Relaxed structures from a DFT study of these cases:
- bis(cyclopentadienyl)dihydridomolybdenum adsorbed on a full inhibitor layer of acetic acid (bound by AcOH + OH* → C2H3O2* + H2O; 3.4 per nm²) on amorphous SiO2 with 4.1 OH per nm²
- the reaction O-H* + MoCp2H2 → O-MoH(C5H5)2* + H2 (MoCp2H2 = bis(cyclopentadienyl)dihydridomolybdenum) at a full inhibitor layer of acetic acid (bound by AcOH + OH* → C2H3O2* + H2O; 3.4 per nm²) on amorphous SiO2 with 4.1 OH per nm²
- the reaction [C2H3O2]* + MoCp2H2 → H* + [C2H3O2]MoH(C5H5)2 (MoCp2H2 = bis(cyclopentadienyl)dihydridomolybdenum) at a full inhibitor layer of acetic acid (bound by AcOH + OH* → C2H3O2* + H2O; 3.4 per nm²) on amorphous SiO2 with 4.1 OH per nm²
- bis(cyclopentadienyl)dihydridomolybdenum adsorbed on a full inhibitor layer of acetic acid (bound by AcOH + OH* → C2H3O2* + H2O; 3.4 per nm²), less one molecule per cell, on amorphous SiO2 with 4.1 OH per nm²
- the reaction O-H* + MoCp2H2 → O-MoH(C5H5)2* + H2 (MoCp2H2 = bis(cyclopentadienyl)dihydridomolybdenum) at a full inhibitor layer of acetic acid (bound by AcOH + OH* → C2H3O2* + H2O; 3.4 per nm²), less one molecule per cell, on amorphous SiO2 with 4.1 OH per nm²
- the reaction [C2H3O2]* + MoCp2H2 → H* + [C2H3O2]MoH(C5H5)2 (MoCp2H2 = bis(cyclopentadienyl)dihydridomolybdenum) at a full inhibitor layer of acetic acid (bound by AcOH + OH* → C2H3O2* + H2O; 3.4 per nm²), less one molecule per cell, on amorphous SiO2 with 4.1 OH per nm²

They can include metastable forms and reference structures, such as a clean host or a free molecule. Learned potentials proposed many of the starting structures, and made any amorphous part.

A slab (C18H32MoO64Si29), relaxed in r2SCAN+rVV10 with the first 34 atoms held:
144
Lattice="12.0481 0 0 -0.1842 12.0409 0 0 0 27.5" pbc="T T F"
H 6.495 8.504 6
H 1.397 2.37 6.221
H 5.891 4.253 6.189
H 11.44 11.547 6.235
O 0.269 11.591 6.618
O 0.771 2.226 6.933
O 8.161 3.645 7.092
H 10.633 4.226 7.212
Si 6.606 3.958 7.436
Si 6.571 8.685 7.449
Si 0.771 0.764 7.654
O 7.192 10.182 7.743
H 2.94 4.14 7.884
Si 9.444 3.98 8.027
O 5.941 2.668 8.148
O 7.549 7.546 8.092
O 5.076 8.57 8.086
O 2.237 0.405 8.21
O 6.488 5.182 8.481
O 9.145 0.083 8.704
O 11.695 0.874 8.784
O 9.067 5.368 8.81
O 3.884 10.753 8.875
O 9.703 2.679 8.951
Si 7.654 6.183 8.968
Si 7.948 10.878 9
Si 3.326 0.06 9.347
Si 10.2 1.178 9.301
Si 4.285 9.267 9.312
O 8.806 9.659 9.647
O 2.968 8.441 9.835
O 6.863 11.426 10.101
O 5.329 9.28 10.562
O 2.308 11.819 10.685
Si 3.001 4.296 9.328
O 3.004 5.891 9.47
O 4.471 1.164 9.662
Si 5.353 2.521 9.658
O 4.369 3.747 9.988
O 1.789 3.576 10.132
O 7.304 6.465 10.513
Si 2.845 7.023 10.58
O 6.534 2.656 10.771
O 10.339 1.101 10.905
Si 9.196 9.489 11.22
O 1.408 6.782 11.294
O 10.677 10.021 11.507
O 11.739 3.276 11.573
O 4.131 7.038 11.587
Si 1.31 3.309 11.66
O 9.01 7.974 11.735
Si 7.101 11.495 11.712
O 9.043 3.183 11.764
Si 10.454 2.366 11.927
Si 7.67 7.089 11.947
Si 4.973 8.403 11.923
Si 7.597 2.47 11.974
Si 2.003 0.287 12.134
O 7.908 0.89 12.055
O 8.18 10.378 12.094
O 1.968 1.919 12.211
O 0.319 11.814 12.353
O 6.409 7.952 12.519
O 1.754 4.568 12.609
O 5.867 11.296 12.746
Si 1.216 6.101 12.766
Si 11.413 10.613 12.817
O 3.999 9.26 12.882
O 7.983 5.919 13.006
O 2.74 11.611 13.259
O 10.718 1.824 13.415
O 11.748 6.065 13.37
O 0.213 9.354 13.373
O 7.052 2.861 13.458
O 1.954 7.218 13.701
H 5.359 5.186 13.883
O 10.384 11.266 13.904
Si 3.356 10.279 13.964
Si 1.146 8.475 14.365
Si 5.892 11.382 14.389
Si 10.244 0.717 14.492
Si 8.524 5.722 14.509
O 9.144 4.233 14.634
O 6.124 0.88 14.846
O 8.676 1.038 14.764
Si 7.34 1.937 14.776
H 4.057 6.031 14.777
C 5.034 5.562 14.856
Si 11.288 6.493 14.879
O 9.705 6.79 14.865
O 2.27 9.503 14.89
O 7.174 10.477 14.888
O 4.521 10.769 14.954
H 9.717 4.056 15.391
C 6.039 6.529 15.383
O 0.096 7.773 15.401
H 4.984 4.698 15.523
O 1.583 4.95 15.548
O 7.297 5.967 15.551
O 5.843 7.665 15.701
H 9.441 9.687 15.76
O 11.03 0.865 15.895
O 11.451 5.239 15.961
O 7.175 2.841 16.143
C 0.607 4.638 16.185
C 7.492 10.422 16.214
H 8.297 8.493 16.356
H 10.58 1.467 16.506
C 8.644 9.52 16.484
H 1.327 12.006 16.534
H 0.829 2.632 16.819
H 3.583 2.712 16.969
O 6.869 11.049 17.034
O 9.212 2.805 17.1
C 8.032 3.095 17.147
C 0.563 3.6 17.25
H 3.55 10.609 17.236
H 5.22 0.562 17.259
H 9 9.666 17.5
C 1.558 11.601 17.507
H 11.638 3.537 17.728
C 3.966 2.313 17.896
H 6.974 4.742 17.928
C 2.725 10.86 17.883
C 4.838 1.185 18.05
H 1.333 3.816 17.989
C 7.374 3.791 18.285
H 6.529 3.197 18.634
C 0.714 11.663 18.643
H 11.991 0.12 18.687
Mo 2.934 0.692 19.107
H 8.088 3.958 19.085
C 3.771 2.863 19.197
H 1.657 1.765 19.336
C 2.597 10.479 19.257
C 5.165 1.046 19.439
H 3.162 3.718 19.441
C 1.345 10.984 19.714
H 3.287 9.877 19.825
H 5.818 0.305 19.869
C 4.502 2.092 20.134
H 0.949 10.88 20.711
H 2.69 0.708 20.775
H 4.526 2.258 21.198

A slab (C8H20O64Si29), relaxed in r2SCAN+rVV10 with the first 34 atoms held:
121
Lattice="12.0481 0 0 -0.1842 12.0409 0 0 0 27.5" pbc="T T F"
H 6.495 8.504 6
H 1.397 2.37 6.221
H 5.891 4.253 6.189
H 11.44 11.547 6.235
O 0.269 11.591 6.618
O 0.771 2.226 6.933
O 8.161 3.645 7.092
H 10.633 4.226 7.212
Si 6.606 3.958 7.436
Si 6.571 8.685 7.449
Si 0.771 0.764 7.654
O 7.192 10.182 7.743
H 2.94 4.14 7.884
Si 9.444 3.98 8.027
O 5.941 2.668 8.148
O 7.549 7.546 8.092
O 5.076 8.57 8.086
O 2.237 0.405 8.21
O 6.488 5.182 8.481
O 9.145 0.083 8.704
O 11.695 0.874 8.784
O 9.067 5.368 8.81
O 3.884 10.753 8.875
O 9.703 2.679 8.951
Si 7.654 6.183 8.968
Si 7.948 10.878 9
Si 3.326 0.06 9.347
Si 10.2 1.178 9.301
Si 4.285 9.267 9.312
O 8.806 9.659 9.647
O 2.968 8.441 9.835
O 6.863 11.426 10.101
O 5.329 9.28 10.562
O 2.308 11.819 10.685
Si 3.01 4.296 9.326
O 3.031 5.892 9.45
O 4.47 1.161 9.657
Si 5.353 2.515 9.655
O 4.374 3.742 9.99
O 1.797 3.601 10.145
O 7.314 6.452 10.524
Si 2.862 7.018 10.561
O 6.532 2.63 10.765
O 10.322 1.095 10.904
O 1.409 6.791 11.246
Si 9.198 9.479 11.22
O 11.719 3.278 11.523
O 10.673 10.019 11.52
O 4.138 7.028 11.577
O 9.022 3.18 11.746
Si 1.285 3.312 11.659
O 9.009 7.965 11.737
Si 7.099 11.476 11.713
Si 10.438 2.374 11.908
Si 4.972 8.399 11.917
Si 7.587 2.452 11.973
Si 7.673 7.077 11.964
Si 1.991 0.285 12.134
O 7.892 0.871 12.089
O 8.178 10.363 12.093
O 1.949 1.921 12.206
O 0.308 11.814 12.359
O 6.405 7.947 12.523
O 1.682 4.581 12.626
Si 1.158 6.126 12.703
O 5.862 11.23 12.733
Si 11.382 10.634 12.839
O 3.979 9.232 12.88
O 7.987 5.933 13.053
O 11.675 6.167 13.257
O 2.732 11.596 13.254
O 10.711 1.862 13.396
O 7.036 2.852 13.448
O 0.178 9.373 13.411
O 1.908 7.184 13.7
O 10.334 11.303 13.896
Si 3.342 10.263 13.96
H 5.604 4.753 14.108
H 5.092 6.424 14.281
Si 1.116 8.464 14.366
Si 5.893 11.34 14.374
Si 10.289 0.773 14.509
Si 8.51 5.698 14.561
O 9.09 4.204 14.692
O 6.144 0.84 14.78
Si 7.329 1.928 14.767
C 5.186 5.475 14.813
Si 11.294 6.453 14.823
O 8.727 1.125 14.853
O 9.716 6.738 14.933
O 2.264 9.469 14.886
O 7.165 10.444 14.916
O 4.526 10.722 14.944
H 4.209 5.144 15.153
O 0.08 7.738 15.4
H 9.204 3.881 15.621
O 11.773 5.089 15.596
O 7.373 6.044 15.681
H 9.464 9.64 15.743
O 11.209 0.862 15.816
C 6.094 5.653 15.986
O 7.041 2.815 16.117
H 11.427 1.723 16.211
C 7.586 10.519 16.217
H 8.286 8.538 16.43
C 8.684 9.553 16.5
C 11.671 4.546 16.835
O 11.907 3.377 16.986
O 7.088 11.284 17.001
O 5.785 5.524 17.135
C 7.766 2.998 17.239
O 8.92 3.371 17.189
H 9.085 9.728 17.493
H 10.251 5.853 17.711
C 11.263 5.492 17.916
H 11.926 6.359 17.93
H 6.661 1.689 18.457
C 7 2.727 18.478
H 6.116 3.366 18.483
H 11.272 4.985 18.875
H 7.615 2.914 19.352

A slab (C18H32MoO64Si29), relaxed in r2SCAN+rVV10 with the first 34 atoms held:
144
Lattice="12.0481 0 0 -0.1842 12.0409 0 0 0 27.5" pbc="T T F"
H 6.495 8.504 6
H 1.397 2.37 6.221
H 5.891 4.253 6.189
H 11.44 11.547 6.235
O 0.269 11.591 6.618
O 0.771 2.226 6.933
O 8.161 3.645 7.092
H 10.633 4.226 7.212
Si 6.606 3.958 7.436
Si 6.571 8.685 7.449
Si 0.771 0.764 7.654
O 7.192 10.182 7.743
H 2.94 4.14 7.884
Si 9.444 3.98 8.027
O 5.941 2.668 8.148
O 7.549 7.546 8.092
O 5.076 8.57 8.086
O 2.237 0.405 8.21
O 6.488 5.182 8.481
O 9.145 0.083 8.704
O 11.695 0.874 8.784
O 9.067 5.368 8.81
O 3.884 10.753 8.875
O 9.703 2.679 8.951
Si 7.654 6.183 8.968
Si 7.948 10.878 9
Si 3.326 0.06 9.347
Si 10.2 1.178 9.301
Si 4.285 9.267 9.312
O 8.806 9.659 9.647
O 2.968 8.441 9.835
O 6.863 11.426 10.101
O 5.329 9.28 10.562
O 2.308 11.819 10.685
Si 3.004 4.303 9.331
O 3 5.898 9.472
O 4.469 1.165 9.663
Si 5.356 2.52 9.657
O 4.372 3.748 9.987
O 1.794 3.614 10.161
O 7.31 6.466 10.519
Si 2.847 7.027 10.586
O 6.545 2.65 10.758
O 10.333 1.093 10.907
Si 9.209 9.485 11.215
O 1.413 6.796 11.317
O 10.689 10.032 11.474
O 11.741 3.259 11.571
O 4.136 7.034 11.588
Si 1.304 3.32 11.68
O 9.019 7.97 11.736
Si 7.109 11.48 11.712
O 9.053 3.168 11.763
Si 10.46 2.344 11.95
Si 4.979 8.401 11.918
Si 7.605 2.464 11.965
Si 7.677 7.086 11.957
Si 2.007 0.302 12.126
O 7.888 0.88 12.075
O 8.189 10.367 12.091
O 1.999 1.937 12.212
O 0.313 11.871 12.35
O 6.413 7.958 12.524
O 1.708 4.579 12.664
O 5.88 11.231 12.742
Si 1.176 6.12 12.78
Si 11.395 10.662 12.789
O 3.986 9.237 12.88
O 7.973 5.923 13.03
O 2.753 11.613 13.241
O 0.273 9.42 13.289
O 10.736 1.825 13.435
O 7.054 2.872 13.439
O 11.713 6.097 13.396
O 1.908 7.203 13.765
O 10.327 11.28 13.84
Si 3.363 10.284 13.947
H 5.602 4.815 14.097
Si 1.122 8.533 14.335
H 5.005 6.441 14.389
Si 5.903 11.366 14.379
Si 8.522 5.745 14.536
Si 10.298 0.732 14.565
H 1.269 1.284 14.627
Si 7.338 1.936 14.749
O 9.181 4.285 14.689
O 6.128 0.869 14.777
O 8.707 1.101 14.817
O 9.666 6.871 14.849
C 5.176 5.47 14.859
Si 11.25 6.584 14.888
O 2.274 9.519 14.886
O 4.541 10.733 14.944
O 7.173 10.479 14.951
H 4.234 5.068 15.222
O 0.004 7.934 15.353
C 1.696 1.464 15.599
H 9.302 3.973 15.615
O 7.381 6.062 15.662
H 1.323 3.646 15.834
H 9.578 9.859 15.844
O 11.094 0.757 15.896
O 11.677 5.449 15.989
C 6.124 5.638 16.002
O 7.065 2.857 16.075
C 1.677 2.715 16.246
C 7.625 10.585 16.23
H 8.419 8.618 16.285
H 2.155 11.469 16.263
C 2.192 0.473 16.476
C 8.739 9.637 16.508
O 7.155 11.372 17.015
H 11.619 2.774 17.207
C 7.731 3.052 17.227
O 8.858 3.503 17.235
O 5.858 5.481 17.16
C 11.799 5.65 17.349
Mo 0.293 1.299 17.484
H 9.042 9.724 17.549
C 2.177 2.532 17.571
H 10.492 7.321 17.568
C 2.511 1.147 17.705
H 9.71 5.756 17.772
H 1.451 9.352 17.805
O 0.73 5.275 17.921
H 9.523 0.285 17.953
C 10.62 6.319 17.985
H 2.322 3.321 18.289
H 1.536 8.776 18.269
H 6.713 1.616 18.375
C 6.937 2.685 18.427
H 5.991 3.227 18.393
C 10.397 0.505 18.548
H 11.332 10.608 18.518
H 2.987 0.693 18.557
C 11.293 11.653 18.779
H 10.08 2.644 19.031
C 10.698 1.766 19.098
H 10.776 6.391 19.057
H 7.481 2.921 19.336
C 0.422 0.356 19.501
C 11.994 1.696 19.684
H 1.153 11.992 19.897
H 0.447 2.496 20.204

A slab (C18H30MoO64Si29), relaxed in r2SCAN+rVV10 with the first 34 atoms held:
142
Lattice="12.0481 0 0 -0.1842 12.0409 0 0 0 27.5" pbc="T T F"
H 6.495 8.504 6
H 1.397 2.37 6.221
H 5.891 4.253 6.189
H 11.44 11.547 6.235
O 0.269 11.591 6.618
O 0.771 2.226 6.933
O 8.161 3.645 7.092
H 10.633 4.226 7.212
Si 6.606 3.958 7.436
Si 6.571 8.685 7.449
Si 0.771 0.764 7.654
O 7.192 10.182 7.743
H 2.94 4.14 7.884
Si 9.444 3.98 8.027
O 5.941 2.668 8.148
O 7.549 7.546 8.092
O 5.076 8.57 8.086
O 2.237 0.405 8.21
O 6.488 5.182 8.481
O 9.145 0.083 8.704
O 11.695 0.874 8.784
O 9.067 5.368 8.81
O 3.884 10.753 8.875
O 9.703 2.679 8.951
Si 7.654 6.183 8.968
Si 7.948 10.878 9
Si 3.326 0.06 9.347
Si 10.2 1.178 9.301
Si 4.285 9.267 9.312
O 8.806 9.659 9.647
O 2.968 8.441 9.835
O 6.863 11.426 10.101
O 5.329 9.28 10.562
O 2.308 11.819 10.685
Si 3.004 4.297 9.332
O 2.989 5.893 9.476
O 4.468 1.167 9.663
Si 5.358 2.521 9.661
O 4.377 3.752 9.985
O 1.8 3.592 10.158
O 7.298 6.47 10.512
Si 2.844 7.026 10.586
O 6.536 2.647 10.777
O 10.339 1.095 10.902
Si 9.186 9.488 11.227
O 1.414 6.797 11.326
O 10.65 10.048 11.534
O 11.743 3.266 11.571
O 4.134 7.035 11.586
O 9.053 3.172 11.75
Si 1.307 3.31 11.679
O 9.008 7.966 11.736
Si 7.095 11.49 11.712
Si 10.46 2.348 11.941
Si 4.98 8.398 11.918
Si 7.613 2.459 11.972
Si 7.669 7.079 11.952
Si 1.992 0.295 12.12
O 7.91 0.877 12.06
O 8.147 10.353 12.101
O 1.989 1.926 12.223
O 0.304 11.853 12.342
O 6.409 7.948 12.527
O 1.735 4.569 12.652
O 5.849 11.294 12.737
Si 1.198 6.104 12.784
Si 11.405 10.652 12.834
O 4.005 9.233 12.9
O 7.96 5.9 13.006
O 2.737 11.587 13.221
O 0.286 9.393 13.288
O 10.73 1.811 13.415
O 11.743 6.062 13.413
O 7.087 2.844 13.463
O 1.931 7.187 13.77
Si 3.352 10.277 13.95
O 10.423 11.273 13.968
H 5.634 4.708 14.1
Si 1.134 8.509 14.338
H 5.065 6.349 14.359
Si 5.877 11.392 14.375
Si 8.556 5.693 14.488
Si 10.346 0.764 14.6
O 9.267 4.257 14.586
O 6.152 0.875 14.835
O 8.728 1.027 14.806
Si 7.391 1.91 14.774
C 5.217 5.384 14.848
O 9.669 6.851 14.803
H 1.879 0.657 14.915
Si 11.249 6.552 14.891
O 2.272 9.508 14.899
O 7.1 10.417 14.901
O 4.506 10.78 14.948
H 4.266 5.006 15.214
O 0.018 7.898 15.355
H 9.436 3.921 15.5
O 7.433 5.939 15.651
C 1.991 1.031 15.914
O 11.098 1.041 15.932
H 0.929 3.014 15.869
H 9.203 9.246 15.857
O 11.613 5.416 16.013
C 6.162 5.558 15.992
O 7.221 2.833 16.117
H 7.808 8.267 16.248
C 7.429 10.349 16.218
C 1.527 2.297 16.408
C 8.324 9.194 16.502
H 11.555 9.817 16.782
C 2.639 0.378 16.992
O 7.021 11.148 17.025
H 2.911 11.442 16.956
O 9.138 3.44 17.105
C 8.007 3.02 17.201
O 5.887 5.444 17.152
C 11.525 5.529 17.383
H 9.501 11.452 17.44
Mo 0.407 0.637 17.488
H 9.462 6.095 17.503
H 8.608 9.186 17.55
H 10.598 7.445 17.56
C 11.527 10.522 17.596
C 1.92 2.422 17.762
C 10.43 6.416 17.891
C 10.416 11.32 17.992
C 2.587 1.235 18.128
O 0.245 4.928 18.072
H 11.687 1.943 18.189
H 1.698 3.263 18.395
H 7.027 1.637 18.451
C 7.315 2.691 18.474
H 6.399 3.282 18.531
H 1.475 10.287 18.597
C 0.515 10.774 18.563
H 10.423 6.386 18.976
H 2.971 1.003 19.11
C 10.729 12.037 19.158
H 7.961 2.9 19.321
C 0.024 11.725 19.522
H 10.262 0.686 19.667
H 0.725 0.049 20.394

A slab (C8H20O64Si29), relaxed in r2SCAN+rVV10 with the first 34 atoms held:
121
Lattice="12.0481 0 0 -0.1842 12.0409 0 0 0 27.5" pbc="T T F"
H 6.495 8.504 6
H 1.397 2.37 6.221
H 5.891 4.253 6.189
H 11.44 11.547 6.235
O 0.269 11.591 6.618
O 0.771 2.226 6.933
O 8.161 3.645 7.092
H 10.633 4.226 7.212
Si 6.606 3.958 7.436
Si 6.571 8.685 7.449
Si 0.771 0.764 7.654
O 7.192 10.182 7.743
H 2.94 4.14 7.884
Si 9.444 3.98 8.027
O 5.941 2.668 8.148
O 7.549 7.546 8.092
O 5.076 8.57 8.086
O 2.237 0.405 8.21
O 6.488 5.182 8.481
O 9.145 0.083 8.704
O 11.695 0.874 8.784
O 9.067 5.368 8.81
O 3.884 10.753 8.875
O 9.703 2.679 8.951
Si 7.654 6.183 8.968
Si 7.948 10.878 9
Si 3.326 0.06 9.347
Si 10.2 1.178 9.301
Si 4.285 9.267 9.312
O 8.806 9.659 9.647
O 2.968 8.441 9.835
O 6.863 11.426 10.101
O 5.329 9.28 10.562
O 2.308 11.819 10.685
Si 3.004 4.297 9.329
O 2.995 5.89 9.484
O 4.476 1.164 9.666
Si 5.359 2.523 9.662
O 4.375 3.749 9.988
O 1.795 3.565 10.126
O 7.309 6.466 10.52
Si 2.838 7.027 10.593
O 6.552 2.673 10.773
O 10.331 1.081 10.903
Si 9.21 9.486 11.214
O 1.41 6.787 11.321
O 10.697 10.009 11.481
O 11.751 3.25 11.568
O 4.132 7.045 11.591
Si 1.325 3.305 11.659
O 9.011 7.974 11.732
Si 7.106 11.478 11.714
Si 10.493 2.316 11.937
O 9.074 3.163 11.854
Si 4.962 8.417 11.923
O 7.91 0.88 12.029
Si 7.597 2.45 11.986
Si 7.659 7.11 11.953
Si 2.011 0.289 12.136
O 8.202 10.38 12.093
O 1.985 1.919 12.211
O 0.324 11.818 12.339
O 6.404 7.988 12.518
O 1.759 4.566 12.601
Si 1.224 6.096 12.797
Si 11.437 10.596 12.794
O 5.888 11.273 12.763
O 3.986 9.266 12.884
O 7.944 5.973 13.05
O 0.259 9.346 13.325
O 2.749 11.62 13.262
O 10.76 1.787 13.424
O 11.756 6.057 13.405
O 7.077 2.837 13.478
H 9.265 3.891 13.654
O 1.971 7.215 13.721
O 10.399 11.227 13.88
Si 3.353 10.289 13.974
H 5.642 4.675 14.139
H 5.23 6.378 14.122
Si 1.157 8.479 14.361
Si 5.9 11.372 14.408
Si 10.264 0.669 14.494
O 9.216 4.258 14.548
Si 8.545 5.731 14.531
O 8.686 0.989 14.698
C 5.239 5.484 14.748
O 6.123 0.873 14.845
Si 7.362 1.899 14.801
Si 11.297 6.499 14.917
O 9.714 6.806 14.888
O 2.268 9.515 14.901
O 7.154 10.452 14.948
O 4.532 10.748 14.961
H 4.225 5.254 15.068
O 1.579 4.918 15.448
O 0.089 7.813 15.393
O 7.439 5.922 15.705
H 9.418 9.508 15.726
O 11.017 0.789 15.907
C 6.096 5.735 15.944
O 11.507 5.304 16.042
O 7.271 2.81 16.156
C 0.64 4.653 16.163
C 7.628 10.54 16.233
H 10.529 1.365 16.522
H 8.192 8.52 16.496
C 8.662 9.506 16.511
H 0.563 2.626 16.709
O 7.22 11.369 17.002
O 5.706 5.817 17.072
O 9.243 2.468 17.201
C 8.098 2.846 17.239
C 0.635 3.594 17.212
H 9.111 9.684 17.482
H 1.584 3.617 17.744
H 11.842 3.698 17.891
H 7.075 4.423 18.223
C 7.424 3.411 18.437
H 6.537 2.816 18.659
H 8.108 3.404 19.28

A slab (C18H32MoO64Si29), relaxed in r2SCAN+rVV10 with the first 34 atoms held:
144
Lattice="12.0481 0 0 -0.1842 12.0409 0 0 0 27.5" pbc="T T F"
H 6.495 8.504 6
H 1.397 2.37 6.221
H 5.891 4.253 6.189
H 11.44 11.547 6.235
O 0.269 11.591 6.618
O 0.771 2.226 6.933
O 8.161 3.645 7.092
H 10.633 4.226 7.212
Si 6.606 3.958 7.436
Si 6.571 8.685 7.449
Si 0.771 0.764 7.654
O 7.192 10.182 7.743
H 2.94 4.14 7.884
Si 9.444 3.98 8.027
O 5.941 2.668 8.148
O 7.549 7.546 8.092
O 5.076 8.57 8.086
O 2.237 0.405 8.21
O 6.488 5.182 8.481
O 9.145 0.083 8.704
O 11.695 0.874 8.784
O 9.067 5.368 8.81
O 3.884 10.753 8.875
O 9.703 2.679 8.951
Si 7.654 6.183 8.968
Si 7.948 10.878 9
Si 3.326 0.06 9.347
Si 10.2 1.178 9.301
Si 4.285 9.267 9.312
O 8.806 9.659 9.647
O 2.968 8.441 9.835
O 6.863 11.426 10.101
O 5.329 9.28 10.562
O 2.308 11.819 10.685
Si 3.002 4.295 9.329
O 3.003 5.89 9.464
O 4.477 1.164 9.667
Si 5.36 2.523 9.663
O 4.37 3.744 9.989
O 1.79 3.585 10.144
O 7.303 6.466 10.516
Si 2.855 7.022 10.576
O 6.551 2.682 10.773
O 10.321 1.078 10.905
Si 9.206 9.481 11.215
O 1.417 6.794 11.291
O 10.697 10 11.472
O 11.743 3.231 11.58
O 4.142 7.03 11.576
Si 1.315 3.301 11.671
O 9.003 7.97 11.733
Si 7.104 11.478 11.713
O 9.068 3.158 11.878
Si 4.967 8.402 11.919
O 7.892 0.885 12.028
Si 10.48 2.304 11.952
Si 7.584 2.457 11.997
Si 7.655 7.096 11.955
Si 2.01 0.286 12.137
O 8.205 10.385 12.092
O 1.989 1.919 12.219
O 0.319 11.824 12.331
O 6.406 7.98 12.521
O 1.72 4.568 12.627
Si 1.19 6.11 12.75
Si 11.44 10.591 12.779
O 5.887 11.264 12.763
O 3.967 9.25 12.86
O 7.948 5.939 13.03
O 11.724 6.104 13.335
O 0.293 9.348 13.286
O 2.742 11.608 13.266
O 10.747 1.772 13.442
O 7.049 2.837 13.487
O 1.949 7.163 13.743
H 9.289 3.872 13.769
O 10.399 11.212 13.868
Si 3.349 10.267 13.96
Si 1.15 8.468 14.344
Si 5.899 11.342 14.409
Si 10.224 0.643 14.49
Si 8.552 5.77 14.517
O 9.22 4.297 14.634
O 8.647 0.977 14.67
Si 7.324 1.89 14.797
H 2.816 3.681 14.833
O 9.708 6.87 14.815
O 6.105 0.838 14.869
Si 11.287 6.495 14.884
O 2.273 9.485 14.894
O 7.19 10.45 14.923
O 4.534 10.701 14.949
H 4.461 4.343 15.07
O 0.065 7.836 15.369
C 3.668 3.733 15.507
H 4.075 2.727 15.646
O 7.307 6.076 15.556
H 11.598 5.406 15.802
O 10.919 0.738 15.936
H 8.875 8.823 15.865
O 7.246 2.802 16.153
C 7.483 10.409 16.26
H 9.584 10.336 16.4
C 8.738 9.658 16.548
H 10.344 1.163 16.599
C 3.291 4.279 16.868
C 7.55 6.196 16.889
H 0.473 2.341 17.103
O 2.013 4.395 17.059
H 6.049 7.687 17.115
O 6.782 10.956 17.071
H 10.538 4.145 17.251
C 7.805 2.497 17.36
O 8.597 5.825 17.368
O 8.786 1.802 17.461
H 5.584 6.061 17.619
C 6.405 6.79 17.624
H 2.755 6.912 17.636
H 8.739 9.333 17.585
O 4.168 4.569 17.683
H 0.138 7.464 17.763
C 0.072 2.763 18.01
C 11.128 3.767 18.069
H 6.078 3.427 18.247
C 7.095 3.134 18.504
C 2.126 6.798 18.505
C 0.734 7.028 18.546
H 6.695 7.017 18.646
H 7.661 4.03 18.774
Mo 1.009 4.746 18.894
C 0.553 2.493 19.309
H 7.124 2.454 19.352
H 2.347 3.955 19.488
C 10.981 4.117 19.452
H 1.317 1.778 19.564
C 2.555 6.259 19.738
H 10.252 4.809 19.837
C 0.29 6.634 19.853
H 3.56 5.948 19.966
C 11.902 3.338 20.224
H 11.336 6.748 20.229
C 1.417 6.152 20.594
H -0.04 3.333 21.296
H 1.426 5.831 21.623

A slab (C6H18O62Si29), relaxed in r2SCAN+rVV10 with the first 34 atoms held:
115
Lattice="12.0481 0 0 -0.1842 12.0409 0 0 0 27.5" pbc="T T F"
H 6.495 8.504 6
H 1.397 2.37 6.221
H 5.891 4.253 6.189
H 11.44 11.547 6.235
O 0.269 11.591 6.618
O 0.771 2.226 6.933
O 8.161 3.645 7.092
H 10.633 4.226 7.212
Si 6.606 3.958 7.436
Si 6.571 8.685 7.449
Si 0.771 0.764 7.654
O 7.192 10.182 7.743
H 2.94 4.14 7.884
Si 9.444 3.98 8.027
O 5.941 2.668 8.148
O 7.549 7.546 8.092
O 5.076 8.57 8.086
O 2.237 0.405 8.21
O 6.488 5.182 8.481
O 9.145 0.083 8.704
O 11.695 0.874 8.784
O 9.067 5.368 8.81
O 3.884 10.753 8.875
O 9.703 2.679 8.951
Si 7.654 6.183 8.968
Si 7.948 10.878 9
Si 3.326 0.06 9.347
Si 10.2 1.178 9.301
Si 4.285 9.267 9.312
O 8.806 9.659 9.647
O 2.968 8.441 9.835
O 6.863 11.426 10.101
O 5.329 9.28 10.562
O 2.308 11.819 10.685
Si 3.002 4.3 9.331
O 2.992 5.894 9.476
O 4.475 1.166 9.666
Si 5.358 2.524 9.663
O 4.373 3.75 9.986
O 1.795 3.589 10.151
O 7.305 6.47 10.514
Si 2.847 7.027 10.588
O 6.544 2.676 10.781
O 10.319 1.07 10.903
Si 9.214 9.486 11.212
O 1.412 6.802 11.313
O 10.704 10.005 11.471
O 11.742 3.233 11.565
O 4.138 7.036 11.584
Si 1.312 3.306 11.675
O 9.013 7.976 11.727
Si 7.106 11.476 11.713
O 9.069 3.161 11.842
Si 10.478 2.308 11.935
Si 4.971 8.405 11.924
O 7.887 0.884 12.047
Si 7.59 2.459 11.995
Si 7.666 7.101 11.95
Si 2.011 0.289 12.137
O 8.214 10.39 12.091
O 1.986 1.922 12.218
O 0.322 11.823 12.336
O 6.412 7.977 12.52
O 1.702 4.571 12.641
Si 1.175 6.114 12.771
Si 11.444 10.591 12.784
O 5.889 11.244 12.758
O 3.98 9.25 12.877
O 7.986 5.944 13.014
O 0.286 9.343 13.295
O 2.747 11.61 13.26
O 10.733 1.782 13.425
O 11.713 6.105 13.379
O 7.101 2.854 13.497
H 9.299 3.856 13.728
O 1.939 7.162 13.767
O 10.403 11.213 13.873
Si 3.35 10.274 13.965
Si 1.142 8.473 14.363
Si 5.896 11.36 14.399
Si 10.265 0.653 14.495
Si 8.562 5.737 14.506
O 9.265 4.282 14.595
O 8.685 0.965 14.722
O 6.119 0.865 14.816
Si 7.364 1.888 14.798
Si 11.278 6.502 14.931
O 9.688 6.844 14.889
O 2.27 9.495 14.895
O 7.162 10.458 14.954
O 4.531 10.73 14.954
O 0.057 7.846 15.393
O 7.251 5.959 15.487
O 11.046 0.749 15.892
H 11.594 5.413 15.855
H 8.52 8.637 16.138
H 9.589 10.015 16.098
O 7.28 2.763 16.176
C 7.547 10.534 16.264
H 10.619 1.348 16.525
C 8.685 9.623 16.57
C 7.35 5.878 16.837
O 7.005 11.279 17.04
H 5.257 5.639 17.122
O 9.191 2.302 17.289
C 8.028 2.603 17.31
H 5.827 7.288 17.28
O 8.372 5.546 17.382
C 6.072 6.249 17.513
H 8.835 9.565 17.644
H 6.439 3.545 18.392
C 7.217 2.802 18.543
H 6.166 6.124 18.588
H 6.729 1.846 18.758
H 7.863 3.07 19.374
